{"formula": "single Ge adatom on Ge(100)-(2×1), with one H on each dimer atom", "xc": "r2SCAN+rVV10", "remark": "this method missed its lab check on barriers; the program warned about an electronic state", "hopping diffusion barrier in the second easiest direction [eV]": 1.394}